ωB97M-V/SMD//B3LYP-D4 predicts that rupture of the silicon–oxygen bond of the low-k organosilicate model compound Si(CH3)(OH)2-OSiH3 by the OH⁻ anion in an aqueous medium (1 M etchant, 6 more waters treated explicitly, associative channel) (remark: this method missed its lab check) has an E_elec(RC) rel. to isolated reactants of -83.1 kJ mol⁻¹, an Eel(TS1, Si-O formation) − Eel(separated reactants) of -27.4 kJ mol⁻¹, an electronic energy ΔE of the addition intermediate referenced to the free reactants of -56.2 kJ mol⁻¹, an electronic energy of the silicon–oxygen bond cleavage transition state (TS2) referenced to the infinitely separated reactants of -42.5 kJ mol⁻¹ and a relative electronic energy of the product complex (separated reactants set to zero) of -83.5 kJ mol⁻¹. DFT-r2SCAN gives molybdenum on Si sites in the tetragonal MoSi2(110) / N-terminated TiN(111) coincidence interface (substituting for Si on the interface plane, one antisite atom per 0.71 nm², matched at 4:9 surface cells, rotated by 0.1°, TiN strained by 0.9% and 0.6%) (remark: not checked against measurements; an idealized interface, with no sites tried inside the TiN; the antisite atom relaxes over 1 Å off that site) an E_seg vs. substitutional solute in bulk MoSi2 (E_seg < 0: segregation favored) of -3.09 eV. DFT-r2SCAN gives an O atom (bonded to 2 Ga and 2 Zn; 2.59 Å from the defect) at an O vacancy holding one H (charge -1; as H on metal; the missing O was bonded to 1 Ga and 3 Zn; nearest metals Ga at 1.6 Å, Zn at 1.8 Å, Zn at 2.1 Å, Zn at 2.7 Å and Ga at 3.2 Å) in amorphous Ga-Zn-O with Ga:Zn = 1:5 (remark: not checked against measurements; a learned potential made the glass; metals trap two of the electrons, and in HSE06 such forms are almost never as stable as charge +1; without the cell's charged background, about 0.2 eV higher per unit of positive charge; with the core hole its sign may differ) an initial-state ΔBE(O 1s) vs. the O mean in the defect-free film of 0.01 eV and a defect-induced initial-state shift in the O 1s binding energy of the same atom of 0.02 eV. optB88-vdW//rev-vdW-DF2 gives Ru(acac)2(CO)2 adsorbed on Ru(10-15) precovered with 5.9 Al per nm² (1.69 nm² cell, acac: acetylacetonate) (remark: the same calculation in rev-vdW-DF2 missed its lab check on clean surfaces) an adsorption energy ΔE_ads (exothermic negative) of -4.59 eV. DFT-PBEsol predicts that Sc-doped polar orthorhombic ZrO2 (Pca2₁) with Sc on 12.5% of cation sites and charge-compensating vacancies on 3.12% of O sites (single-domain (001) epitaxial film at 0% in-plane biaxial strain, single Zr28Sc4O62 SQS, 1 ∥ long axis, 3 ∥ polarization defined relative to the fluorite phase) (remark: not checked against measurements; functionals disagree widely) has a piezoelectric coefficient e33 of -0.46 C/m². r2SCAN on HSE06 geometries gives the Ca_Ga–Mg_Ga pair in alpha-GaN (charge 0, spin 1, about C1 symmetry, nucleus: Ga with 4 N at 1.93 to 1.95 Å, 5.38 Å from the atom with the most spin) a CQ(⁶⁹Ga) of 16.0 MHz and a Voronoi spin population of the atom of -0.007 electrons. HSE06 ΔSCF predicts that an N atom (bonded to 1 Ge at 1.87 Å and 3 Ga at 1.97 to 2.02 Å; bonded to the added Ge; 1.4 Å into the GaN from the interface at the Ga face (0001) of GaN) at a Ga dangling bond (backed by three N) with Ge in place of the Ga (charge +1; spin moment 1 μB; 0.7 Å into the GaN from the interface at the Ga face (0001) of GaN) in a stack of polar-oriented GaN with SiO2 overlayers (remark: atoms' shifts narrowly missed their lab check; one small model of the interface; the mean of any spin-split line) has a ΔEB(N 1s) relative to the same atom in the defect-free system of 1.03 eV. LAK on r2SCAN geometries gives a Ga atom (bonded to 4 O; 3.48 Å from the defect) (the higher in coupling of 2 such) at an O vacancy (charge +2; the missing O was bonded to 3 Ga; nearest metals Ga at 2.4 Å, Ga at 2.7 Å, Ga at 2.9 Å, Ga at 3.3 Å and Ga at 3.5 Å) in amorphous mixed oxide of indium, gallium and zinc in the atomic proportions 1:4:1 (remark: such values missed their lab check; a learned potential made the glass) a ⁷¹Ga quadrupole coupling constant (C_Q) of 22.2 MHz. optB88-vdW//rev-vdW-DF2 predicts that Al(CH3) adsorbed on Al/Rh-terminated RhAl(110) precovered with 5.9 P per nm² (1.01 nm² cell) (remark: the same calculation in rev-vdW-DF2 missed its lab check on clean surfaces; the surface itself rearranges) has an E_f [reference phases: Al(s), CH4(g), H2(g)] of -1.10 eV and a change in adsorption energy relative to the clean surface (positive = weaker binding) of -0.06 eV. DFT-HSE06 predicts that the point defect La_Hf in ferroelectric orthorhombic HfO2 (total magnetic moment 1 μB for q = 0 and 0 μB for q = -1) (remark: the same atoms are lower as another defect) has a configuration-coordinate difference ΔQ between the q = 0 and q = -1 equilibrium geometries of 3.23 amu^½ Å and a ΔR_max between charge states 0 and -1 of 0.23 Å. DFT-r2SCAN gives the Sn_Si–Te_Si pair in diamond cubic Si (charge state 0) (remark: such values missed their lab check; one k-point can split like atoms by about 0.3 eV; the frozen core may make Si's shifts 10 to 20% too large) a Si 2p binding-energy shift from the defect-free crystal in the initial-state approximation (average of 3 atoms 3.1 Å from the defect center) of 0.11 eV, an initial-state Si 2p core-level binding energy shift relative to the pristine crystal for an atom 3.3 Å from the defect center of 0.62 eV, a Si 2p binding-energy shift from the defect-free crystal in the initial-state approximation (average of 2 atoms 3.4 Å from the defect center) of 0.48 eV, a Si 2p binding-energy shift from the defect-free crystal in the initial-state approximation (average of 4 atoms 4.1 Å from the defect center) of 0.17 eV, a Si 2p binding-energy shift from the defect-free crystal in the initial-state approximation (average of 3 atoms 4.8 Å from the defect center) of 0.08 eV and a Si 2p binding-energy shift from the defect-free crystal in the initial-state approximation (average of 3 atoms 5.0 Å from the defect center) of 0.11 eV. DLPNO-CCSD(T)/CBS//B3LYP-D4 plus ωB97M-V/SMD solvation predicts that Si-Si scission by HF(aq) (Si model cluster: SiH(SiH3)2-SiH3) (1 M etchant, +2 explicit H2O, direct reaction, no adduct formed) (remark: this method missed its lab check; the change with temperature is unreliable) has a log10 k (Eyring, per bond, k in s⁻¹, 80 °C, 1 M etchant) of -11.4. PBEsol on HSE06 geometries gives the point defect Ru_Ti in tetragonal SrTiO3 (charge -1, spin 1/2, about C4h symmetry, nucleus: Ru with 6 O at 1.99 to 2.03 Å, part of the defect and with the most spin) (remark: some of the distortion may be the host's own) a Voronoi spin population of the atom of 0.688 electrons. DD-PBE0 on HSE06 geometries predicts that Be on In's site in bixbyite In2O3 in Ia-3 (charge 0, spin 1/2, on the In site with 6 O at a mean 2.19 Å, about C1 symmetry, nucleus: In with 6 O at 2.13 to 2.28 Å, 4.75 Å from the atom with the most spin) (remark: a lower, rearranged state exists; the isotropic part lacks core polarization) has an isotropic hyperfine coupling constant a_iso for ¹¹⁵In of -39.7 MHz and a ¹¹⁵In dipolar hyperfine coupling T (A∥ = A_iso + 2T) of 1.84 MHz. PBEsol on HSE06 geometries gives the point defect Ir_Si in 4H-SiC (at the h site of the Si sublattice in 4H, -1 charge state, total spin 1, near-Cs symmetry) (remark: the ground state is unsure) a total net spin on carbon atoms of 0.84 electrons, a total net spin on iridium atoms of 0.67 electrons and a total net spin on silicon atoms of 0.49 electrons. r2SCAN+rVV10 predicts that the reaction ZnEt2 → ZnEt* + Et* (dissociative adsorption) on bare Cu(100) (1.01 nm² cell) (remark: not checked against measurements) has a reaction energy relative to the separated reactants of -1.65 eV and an energy of reaction from isolated reactants to product, at the best site identified of -1.80 eV. r2SCAN + transition-state theory gives H interstitial in amorphous In-Ga-Zn-O (In:Ga:Zn = 1:3:2) (168-atom cell, configuration 3) (remark: a learned potential made the glass; the activation energy is too high, to judge by measurements) a log10 of the effective defect diffusivity in cm²/s at 100 °C, Fermi level at the conduction band minimum, including trapping at charge -1 of -22.9. HISS predicts that Li on Zn's site next to N on O's site in InGaZnO4 in P2/m (with its cations ordered, on the O site with 2 Ga + 2 Zn neighbours at a mean 2.03 Å, net spin 1 μB at charge +3 and 2 μB at charge +2, in a metastable form at charge +3) (remark: it has rearranged away from the named sites; one charge is never the lowest (negative U); such values missed their lab check) has a vertical PL energy, conduction band electron captured by the defect at q = +3 of 1.97 eV and a Franck-Condon photoionization energy for hole release from charge +3 of 2.08 eV. r2SCAN+rVV10 gives the etch step (*NH)(*O)SiF2 + HF(g) + HF(g) → (*NH)SiF3 + *OH + HF(g) (HF breaking the Si-O back bond, with a second HF as the proton's relay; once the site has reacted with 1 HF) on amorphous Si2N2O with 1.7 NH2, 3.4 OH and 3.4 NH per nm² (at the Si that starts bonded to F at 1.58, F at 1.60, O at 1.62 and N at 1.68 Å, whose 1.62 Å bond breaks, 1.18 nm² cell) (remark: one patch of a glass that a learned potential made; one site of one small amorphous model; the surface is metastable, as it has a lower form) a highest occupied level of the slab relative to the vacuum level before reaction of -5.51 eV and a lowest unoccupied level of the slab relative to the vacuum level before reaction of -1.11 eV. DFT-r2SCAN gives the point defect Ta_Al in cubic AlAs (charge state +2) a d_Ta–As (4 nearest As) of 2.48 Å and a radial force constant kr between Ta and each of its 4 nearest As neighbours of 10.1 eV/Å². rev-vdW-DF2 gives the band of the C-C stretch of CH bonded to two C and Hf (mixed with the bend of CH bonded to two C and Hf; C-C stretch of CH3 bonded to C; the highest in wavenumber of 4 such; one mode per cell) at the reacting site after the step O-H* + Hf(MeCp)2Me(OMe) → O-Hf(MeCp)2(OMe)* + CH4 on hydroxylated α-Al2O3(0001) (15.3 bridging OH/nm²) (1.4 nm² surface cell) (remark: the product may have lower forms) an average length of the bonds undergoing the stretching vibration of 1.419 Å. r2SCAN+rVV10 gives 5-atom Ta cluster on the Pt(111) surface (most stable flat-lying geometry) (remark: the program warned about an electronic state) a minimum intra-cluster Ta-Ta bond length of 2.68 Å, a d_min to surface Pt of 2.40 Å, a cluster net charge from Bader analysis of 4.26 e, a Hirshfeld-partitioned net spin moment on the supported cluster of 1.6 Bohr magnetons and a cluster–support adhesion energy, E_adh (gas-phase cluster fixed in the adsorbed geometry as reference, positive for binding) of 23.33 eV. rev-vdW-DF2//r2SCAN+rVV10 predicts that the reaction Sn* + 4 F* + HBr(g) → Sn vacancy + SnF3Br(g) + HF(g) at a top Sn atom (originally bonded to 5 O and 1 F) on fluorinated rutile SnO2(110), with 9.3 F per nm² (1.29 nm² cell) (remark: r2SCAN+rVV10 missed its lab check on which materials etch; sensitive to the slab's thickness) has an overall ΔE per removed atom of 4.07 eV. RPBE on r2SCAN geometries gives Os migration by the vacancy mechanism in ZrC in Fm-3m (on Zr's site, paired with a vacancy of Zr, rich limits set by the pure elements or spontaneous vacancies, ignoring other compounds) (remark: the same calculation in r2SCAN missed its lab check; a lower path may be missing; diffusion in real samples may be far faster) a Zr-rich activation energy for diffusion via equilibrium vacancies of 9.47 eV and a C-rich activation energy for diffusion via equilibrium vacancies of 8.59 eV.